First-principles data

MS-PBEl gives a (100)-oriented surface of orthorhombic NbAu (Cmme) (film 5.4 angstroms in thickness) a vacuum work function of 4.12 eV.